When Na₂PbUSe₄ in P2/m is calculated with r2SCAN+rVV10, the maximum integrated spin magnetization within an atomic sphere is 2.01 Bohr magnetons.